Simulation summary

LC-ωPBE-D3(BJ)/SMD//B3LYP-D4 predicts that the aqueous cleavage of the Si-O bond of Si(CH3)(OH)2-OSiH3 (a cluster model of a low-k organosilicate) by water (1 further explicit water, in pure water, direct path with no adduct) (remark: this method missed its lab check; the change with temperature is unreliable) has a log10 of the Eyring rate per bond in s⁻¹ (80 °C, in pure water) of -7.5 and a log10 of the Eyring rate per bond in s⁻¹ (160 °C, in pure water) of -5.3.

r2SCAN-D4/SMD//B3LYP-D4 predicts that Ge-N cleavage by aqueous OH⁻ etchant on surface-oxidized Ge nitride (surface cluster model GeF<sub>3</sub>-NH<sub>2</sub>) (extra explicit waters: 3, etchant: 1 M, mechanism: associative) (remark: this method missed its lab check; the change with temperature is unreliable) has a log10 of the Eyring rate per bond in s⁻¹ (80 °C, 1 mol/L of etchant) of 5.7.